Simulation summary

According to HSEsol, the (110) surface of RhAsS [P213] (8.1 Å film) has a calculated lowest direct band-gap energy E_dir of 0.554 eV. At the hybrid DFT (HSE06) level, the (110) surface of YbBr2 [Pnnm] (9.3 Å film) (remark: doubtful: two programs disagree under PBEsol; 4f levels left out) shows a calculated lowest direct band-gap energy E_dir of 5.428 eV.